First-principles data

Calculations on the cleavage of chain-like *C6 into 2 *CCC on the (111) facet of Rh (chain-C6: a chain of bare carbon atoms) with harmonic transition-state theory on r2SCAN+rVV10//rev-vdW-DF2 (remark: the same calculation in rev-vdW-DF2 missed its lab check on barriers; the surface itself rearranges; the slab's lower magnetic state isn't used) yield a log10 of the forward rate constant in s⁻¹ at 200 °C of -5.1, a log10 of the forward rate constant in s⁻¹ at 300 °C of -2.1, a log10 of the forward rate constant in s⁻¹ at 400 °C of 0.0 and a common logarithm of the rate constant of the back reaction in s⁻¹ per site, at 300 °C and unit coverages of -0.5. Calculations on the reaction Ir(C2H4)(Cp)* → Ir(Cp)* + C2H4* on Si-terminated IrSi(011) (axes b < a < c) with harmonic transition-state theory on rev-vdW-DF2 (remark: this method missed its lab check on barriers) yield a log10 of the forward rate constant in s⁻¹ at 200 °C of 6.3, a log10 of the forward rate constant in s⁻¹ at 300 °C of 7.4, a log10 of the forward rate constant in s⁻¹ at 400 °C of 8.1 and a common logarithm of the rate constant of the back reaction in s⁻¹ per site, at 300 °C and unit coverages of -0.4. With harmonic transition-state theory on optB88-vdW//rev-vdW-DF2, we obtain for the decomposition of *Al(CH3)3 to *Al(CH3)2 and *CH3 over Al-terminated θ-CuAl2(001) already covered by 8.2 Cl adatoms per nm² (1.46 nm² surface supercell) (remark: the same calculation in rev-vdW-DF2 missed its lab check on clean surfaces' barriers; the surface itself rearranges; the layer rearranges into a higher form than its reference, and a lower one may exist; may be too fast, as any rise to the separated fragments isn't counted) a log10 of the forward rate constant in s⁻¹ at 200 °C of 6.3, a log10 of the forward rate constant in s⁻¹ at 300 °C of 7.6 and a log10 of the forward rate constant in s⁻¹ at 400 °C of 8.5. With harmonic transition-state theory on optB88-vdW//rev-vdW-DF2, we obtain for the reaction Ru(C2H5)* + O* → Ru(C2H4)* + OH* on the Ru(10-11) surface (remark: the same calculation in rev-vdW-DF2 missed its lab check on barriers) a log10 of the forward rate constant in site⁻¹ s⁻¹ at 200 °C and unit coverages of 2.2, a log10 of the forward rate constant in site⁻¹ s⁻¹ at 300 °C and unit coverages of 3.9, a log10 of the forward rate constant in site⁻¹ s⁻¹ at 400 °C and unit coverages of 5.1 and a common logarithm of the rate constant of the back reaction in s⁻¹ per site, at 300 °C and unit coverages of 6.9. Calculations on CH3N(CH)CH2(a) → CH3N(C)CH2(a) + H(a) on the Mo(110) facet with harmonic transition-state theory on r2SCAN+rVV10//rev-vdW-DF2 (remark: the same calculation in rev-vdW-DF2 missed its lab check on barriers) yield a log10 of the forward rate constant in s⁻¹ at 200 °C of 8.1, a log10 of the forward rate constant in s⁻¹ at 300 °C of 9.0, a log10 of the forward rate constant in s⁻¹ at 400 °C of 9.6 and a common logarithm of the rate constant of the back reaction in s⁻¹ per site, at 300 °C and unit coverages of 4.8. Calculations on the reaction CH2* → CH* + H* on Si-terminated CoSi2(111) precovered with 16.1 Si per nm² (1.12 nm² cell) with harmonic transition-state theory on rev-vdW-DF2 (remark: this method missed its lab check on clean surfaces' barriers) yield a log10 of the forward rate constant in s⁻¹ at 200 °C of -3.4, a log10 of the forward rate constant in s⁻¹ at 300 °C of -0.5, a log10 of the forward rate constant in s⁻¹ at 400 °C of 1.5 and a common logarithm of the rate constant of the back reaction in s⁻¹ per site, at 300 °C and unit coverages of 4.0. With harmonic transition-state theory on rev-vdW-DF2, we obtain for the bond-breaking step that turns adsorbed SiCl2I2 into adsorbed SiCl2I plus iodine adatom on Co/Si-terminated CoSi(100) (remark: this method missed its lab check on barriers; an adsorbed state has a lower form, perhaps behind a barrier) a log10 of the forward rate constant in s⁻¹ at 200 °C of 11.6, a log10 of the forward rate constant in s⁻¹ at 300 °C of 11.8 and a log10 of the forward rate constant in s⁻¹ at 400 °C of 12.0. Calculations on CH3C* dissociation into CH3* and C* on the Si-terminated Mo5Si3(110) surface with harmonic transition-state theory on rev-vdW-DF2 (remark: this method missed its lab check on barriers) yield a log10 of the forward rate constant in s⁻¹ at 200 °C of -10.5, a log10 of the forward rate constant in s⁻¹ at 300 °C of -6.4, a log10 of the forward rate constant in s⁻¹ at 400 °C of -3.5 and a common logarithm of the rate constant of the back reaction in s⁻¹ per site, at 300 °C and unit coverages of 1.0.